{"formula": "N vacancy near the interface of SiO2 on polar Al0.25Ga0.75N surfaces", "case": "5.9 Å into the Al0.25Ga0.75N from interface 2, the N face, (000-1), of Al0.25Ga0.75N against SiO2, total charge +2, reaction: H in the N vacancy → the vacancy + H on a nearby anion", "xc": "HSE06 + transition-state theory with a kT/h prefactor", "remark": "one path at one site in one model; the products have a lower arrangement; not checked against measurements", "log10(k_rev/s⁻¹) with zero-point energy correction at 125 °C": 4.5, "log10(k_rev/s⁻¹) with zero-point energy correction at 400 °C": 8.1}
{"formula": "missing O atom near the interface of SiO2 on a relaxed Si0.5Ge0.5(001) substrate", "case": "0.1 Å into the Si0.5Ge0.5 from interface 1, total charge 0, reaction: Si-Si + H2 → Si-H + H-Si", "xc": "RPBE + transition-state theory with a kT/h prefactor", "remark": "one path at one site in one model; not checked against measurements", "log10(k_rev/s⁻¹) with zero-point energy correction at 125 °C": -5.9, "log10(k_rev/s⁻¹) with zero-point energy correction at 400 °C": 2.0}
{"formula": "O vacancy near the interface of SiO2 on Si0.75Ge0.25(001) at the in-plane lattice constant of Si", "case": "2.0 Å into the amorphous SiO2 from interface 1, total charge +1, reaction: among the atoms of Si-H-Si, a step that breaks Si-H and forms Si-Si and O-H", "xc": "HISS + transition-state theory with a kT/h prefactor", "remark": "one path at one site in one model; a more direct path may be much lower; the products have a lower arrangement; not checked against measurements", "log10(k_rev/s⁻¹) with zero-point energy correction at 125 °C": -8.9, "log10(k_rev/s⁻¹) with zero-point energy correction at 400 °C": 0.3}
{"formula": "Si dangling bond (backed by one Ge, one O and one Si) near the interface of HfO2/SiO2 on Si0.5Ge0.5(001) strained to Si", "case": "0.4 Å into the Si0.5Ge0.5 from interface 4, the lower (001) face of Si0.5Ge0.5 against SiO2, total charge 0, reaction: Si-H + H2O → Si-OH + H2", "xc": "HISS + transition-state theory with a kT/h prefactor", "remark": "one path at one site in one model; the products have a lower arrangement; not checked against measurements", "log10(k_rev/s⁻¹) with zero-point energy correction at 125 °C": -6.5, "log10(k_rev/s⁻¹) with zero-point energy correction at 400 °C": 1.7}
{"formula": "regular O atom near the interface of Al2O3 on As-terminated In0.5Ga0.5As(001)", "case": "1.5 Å into the amorphous Al2O3 from interface 1, the upper As-terminated (001) face of In0.5Ga0.5As against Al2O3, total charge +1, reaction: H in a bond of the channel → H on the interface's O", "xc": "r2SCAN + transition-state theory with a kT/h prefactor", "remark": "one path at one site in one model; an end point may not be fully relaxed; more than one step, with one saddle converged; not checked against measurements", "log10(k_rev/s⁻¹) with zero-point energy correction at 125 °C": 4.0, "log10(k_rev/s⁻¹) with zero-point energy correction at 400 °C": 7.9}
{"formula": "O vacancy in the near-interface region of amorphous Al2O3 on a single MoS2 layer", "case": "1.5 Å into the amorphous Al2O3 from interface 1, total charge +2, reaction: H in the O vacancy + H on a nearby anion → the vacancy + H2", "xc": "HISS + transition-state theory with a kT/h prefactor", "remark": "one path at one site in one model; may include a change elsewhere in the stack; the products have a lower arrangement; not checked against measurements", "log10(k_rev/s⁻¹) with zero-point energy correction at 125 °C": 2.9, "log10(k_rev/s⁻¹) with zero-point energy correction at 400 °C": 7.2}